Computed values

Within r2SCAN+rVV10, the ligand transfer O* + TaF5 → O-TaF4* + F*, which hands F to a top Mg atom (originally bonded to 5 O) on MgO(100) at zero adsorbate coverage (1.41 nm² supercell) (remark: the saddle may be that of another motion) is found to have a Bader charge of the reacting Mg atom at the transition state of 1.76 e, a Bader charge of the reacting O atom at the transition state of -1.49 e, a Bader charge of the reacting Ta atom at the transition state of 3.14 e and a Bader charge of the reacting F atom at the transition state of -0.91 e.